compound  symmetry  system  method  result
ordered Ge₀.₂₅Si₀.₇₅  #11  P substitutional on Ge (next to 3 Ge and 1 Si), 25% P  DFT-r2SCAN  lattice constant a 6.669 Å; lattice constant b 3.886 Å; lattice constant c 12.61 Å; mean distance from the doped site to its 4 nearest neighbours 2.370 Å; change in volume per atom -1.348 %
SiCO₄  #1  B substitutional on C (site 1 of 2), 1 in 4  DFT-PBEsol  lattice constant a 4.452 Å; lattice constant b 6.219 Å; lattice constant c 6.230 Å; mean distance from the doped site to its 4 nearest neighbours 1.459 Å; change in volume per atom 2.749 %
Ga4TeSe3  P3m1  Br substituting for Se (site 6 of 6), 1 in 18  PBE+D3(BJ)  lattice constant a 3.874 Å; lattice constant c 32.07 Å; mean distance from the doped site to its 3 nearest neighbours 2.693 Å; change in volume per atom 0.363 %
Ge3Si  P3m1  -  DFT-PBEsol  lattice constant a 3.960 Å; lattice constant c 13.05 Å